{"formula": "SrB6 (strontium hexaboride)", "sg": "Pm-3m", "case": "(110) face, 8.9 Å thick layer", "xc": "r2SCAN", "γ_surf [J/m2]": 3.0}
{"formula": "CaLa2S4 (calcium lanthanum sulfide)", "sg": "I-42d", "case": "phosphorus dopant on a sulfur site (PS), 1 out of 16", "xc": "r2SCAN", "total magnetic moment per cell [μ_B]": 1, "max. atomic spin moment m_s [μ_B]": 0.454}
{"formula": "LaPdGa3", "sg": "I-4m2", "case": "(100) surface, 8.5 Å film", "xc": "LDA", "γ_surf [J/m2]": 1.3}
{"formula": "Ba3Ac", "sg": "P6_3/mmc", "case": "neutral barium vacancy defect (VBa), supercell of 24 atoms", "xc": "r2SCAN", "average outward displacement of the defect's nearest neighbors [Å]": -0.050, "displacement d_max of the most displaced host atom [Å]": 0.346}